Task: estimate the PET-MAD-S 1.6+D3(BJ) (machine-learned potential) result for InGaAlAs3 [P3m1] (+1.5% uniaxial strain along [0001]).
Answer: strain energy per atom 1.910 meV per atom and uniaxial stress σ (positive in tension) 1.715 GPa

Task: estimate the LDA result for CoRh2Pt [I-4m2].
Answer: D(E) averaged from about 0.2 eV below to about 0.2 eV above EF 1.510 states/eV per atom, average band velocity magnitude at EF 2.946 10⁵ m/s, DOS spin polarization near EF -13.77 % and maximum atom-resolved spin moment 1.704 μ_B